- Cs₄Pa₃Si₄O₁₇ in C2/m: DFT-r2SCAN plasma frequency 0.18 eV, rms Fermi velocity 0.20 ×10⁵ m/s, resistivity times mean free path 338 ×10⁻¹⁶ Ω m², lowest plasma frequency 0.04 eV, highest plasma frequency 0.30 eV, resistivity times mean free path along best axis 122 ×10⁻¹⁶ Ω m²